| crystal | space group | case | method | total spin magnetic moment of the cell [μ_B] | maximum local spin moment [μ_B] |
|---|---|---|---|---|---|
| h-tungsten trioxide | P6/mmm, No. 191 | titanium atom occupying a tungsten lattice site (TiW), 11.1% Ti substitution | N12 | 0.000 | 0.000 |